Simulation summary

| Formula | Symmetry | Method | Alloy formation enthalpy from the I4/mmm parent compounds Cs2TeCl4Br2 and Rb2TeCl4Br2 [meV/atom] |
|---|---|---|---|
| tetragonal RbCs3Te2Cl8Br4 | P-4m2 | HSE | 0.719 |